Calculated properties

Calculations on Pt2CuB [Immm] with DFT (r2SCAN) yield a magnetization M of 0.0 μB per atom.
With DFT (r2SCAN), we obtain for Zn5InTe6 [P3m1] a magnetization M of 0.0 μB per atom.